DFT results

compound & system & method & remark & total energy relative to the ferroelectric orthorhombic phase (Pca21) [meV per formula unit] \\
\hline
antipolar Pbca ZrO$_{2}$ co-doped with 6.25% La on the cation sublattice and 3.12% Cl on the anion sublattice & stress-free, one quasi-random Zr30La2O62Cl2 cell & HSE06 on r2SCAN+rVV10 geometries & not checked against measurements & -8.8 \\
monoclinic Hf$_{0.5}$Zr$_{0.5}$O$_{2}$ of space group P21/c doped with Al at a 6.25% cation-site fraction and Cl at a 3.12% anion-site fraction & stress-free, one quasi-random Hf15Zr15Al2O62Cl2 cell & r2SCAN+rVV10 & not checked against measurements & -35.2 \\
(Si, Ce)-codoped t-ZrO$_{2}$ (P42/nmc) with dopants on 6.25% and 6.25% of cation sites, respectively & stress-free, one quasi-random Zr28Si2Ce2O64 cell & HSE06 on r2SCAN+rVV10 geometries & the same calculation in r2SCAN+rVV10 missed its lab check & -94.0 \\
Mg-substituted Pbca ZrO$_{2}$ (3.12% of cation sites) carrying both compensating (1.56%) and uncompensated (3.12%) vacancies on the O sublattice & stress-free, one quasi-random Zr31MgO61 cell & HSE06 on r2SCAN+rVV10 geometries & not checked against measurements & -3.9 \\
antipolar Pbca HfO$_{2}$ co-doped with 6.25% Y on the cation sublattice and 3.12% H on the anion sublattice & stress-free, one quasi-random Hf30Y2O62H2 cell & LDA & not checked against measurements & -14.8 \\
Al:ZrO$_{2}$ in the antipolar Pbca phase with 12.5% cation-site substitution and compensating vacancies on 3.12% of the O sublattice, dopants filling adjacent polar-phase (010) cation planes in turn & stress-free, Zr28Al4O62 cell & r2SCAN+rVV10 & not checked against measurements; the polar phase is strongly distorted & 17.4 \\
tetragonal (P42/nmc) ZrO$_{2}$:Sc,Cl with Sc at a cation-site fraction of 3.12% and Cl at an anion-site fraction of 1.56% & stress-free, one quasi-random Zr31ScO63Cl cell & r2SCAN+rVV10 & this method missed its lab check & 39.2 \\
antipolar orthorhombic (Pbca) HfO2 with Sr on 6.25% of the cation sites and compensating vacancies on 3.12% of the O sites, with the dopants filling adjacent cation planes in turn, normal to the polar phase's c axis & stress-free, Hf30Sr2O62 cell & LDA & not checked against measurements & -9.4 \\
monoclinic (P21/c) HfO2 with Se on 3.12% of the anion sites & stress-free, Hf32O62Se2 cell & r2SCAN+rVV10 & not checked against measurements & -56.1 \\
t-phase Hf$_{0.75}$Zr$_{0.25}$O$_{2}$ (space group P42/nmc) with 3.12 cation% Ti & stress-free, one quasi-random Hf23Zr8TiO64 cell & r2SCAN+rVV10 & this method missed its lab check & 59.0 \\
monoclinic P21/c Hf$_{0.5}$Zr$_{0.5}$O$_{2}$ co-doped with Sc (6.25%) and W (3.12%) on the cation sublattice & stress-free, one quasi-random Zr15Hf14Sc2WO64 cell & HSE06 on r2SCAN+rVV10 geometries & not checked against measurements & -63.3 \\
Gd-doped tetragonal (P42/nmc) Hf$_{0.25}$Zr$_{0.75}$O$_{2}$ with Gd on 6.25% of cation sites and compensating vacancies on 1.56% of O sites & stress-free, one quasi-random Zr23Hf7Gd2O63 cell & PBEsol & the same calculation in r2SCAN+rVV10 missed its lab check & 6.4 \\
tetragonal (P42/nmc) HfO2 with Tb on 18.8% of the cation sites and compensating vacancies on 4.69% of the O sites & stress-free, one quasi-random Hf26Tb6O61 cell & r2SCAN+rVV10 & this method missed its lab check; the polar phase is strongly distorted; the tetragonal cell is distorted, and is tetragonal only on average; nearer to cubic than to tetragonal & -31.4 \\
monoclinic P21/c ZrO$_{2}$ co-doped with Ba (3.12%) and Ta (6.25%) on the cation sublattice & stress-free, one quasi-random Zr29Ta2BaO64 cell & r2SCAN & not checked against measurements & -41.4 \\
t-phase Hf$_{0.25}$Zr$_{0.75}$O$_{2}$ (space group P42/nmc) with 6.25 cation% Si & stress-free, one quasi-random Zr23Hf7Si2O64 cell & LDA & the same calculation in r2SCAN+rVV10 missed its lab check; a more distorted form of the stress-free polar phase is lower & -36.3 \\
antipolar orthorhombic (Pbca) Hf0.5Zr0.5O2 with Tm on 12.5% of the cation sites and compensating vacancies on 3.12% of the O sites & stress-free, one quasi-random Hf14Zr14Tm4O62 cell & r2SCAN+rVV10 & not checked against measurements & -2.5 \\